* SnCs4S4 (No. 215): PBEsol average volume per atom 37 Å3/atom
* AuCuSb2, (10-10) film, about 11 Å thick: PBE+D3 (remark: doubtful) DOS near E_F (about ±0.2 eV) 0.313 states/eV per atom